formula & space group & system & functional & remark & principal ¹¹⁹Sn hyperfine value (smallest in size) [MHz] & principal ¹¹⁹Sn hyperfine value (middle in size) [MHz] & principal ¹¹⁹Sn hyperfine value (largest in size) [MHz] \\
\hline
rutile SnO$_{2}$ & P4$_{2}$/mnm, no. 136 & interstitial O ($\mathrm{O_{i}}$), charge +1, spin 1/2, about C1 symmetry, nucleus: Sn with 6 O at 2.06 to 2.07 Å, 4.27 Å from the atom with the most spin & DFT-HSE06 & the isotropic part lacks core polarization & 5.94 & 6.87 & 6.90 \\
c-Si & - & Sn–C defect pair ($\mathrm{Sn_{Si}}$–$\mathrm{C_{i}}$), charge +1, spin 1/2, about Cs symmetry, nucleus: Sn with 4 Si at 2.55 to 2.70 Å, part of the defect, 3.88 Å from the atom with the most spin & DFT-HSE06 & sensitive to the k-mesh; the isotropic part lacks core polarization & 6.49 & 10.1 & 11.5 \\